DFT results

Task: estimate the r2SCAN result for S substituting for O adjacent to Ge substituting for Si in alpha-quartz silicon dioxide (defect charge of 0) (remark: such values missed their lab check).
Answer: O 1s binding energy shift from the defect-free crystal in the initial-state approximation, for one atom 2.3 Å from the defect centre (lower value of 2 site types at this distance) 0.02 eV, initial-state O 1s core-level binding energy shift relative to the pristine crystal for an atom 2.3 Å from the defect center (higher value of 2 inequivalent site types at that distance) 0.10 eV, O 1s binding energy shift relative to defect-free bulk in the initial-state approximation (single atom 2.4 Å from the defect centre) 0.23 eV, Si 2p binding energy shift relative to defect-free bulk in the initial-state approximation (single atom 2.6 Å from the defect centre) 0.11 eV, O 1s binding energy shift relative to defect-free bulk in the initial-state approximation (single atom 3.1 Å from the defect centre) 0.05 eV and Si 2p binding energy shift relative to defect-free bulk in the initial-state approximation (single atom 3.2 Å from the defect centre) -0.03 eV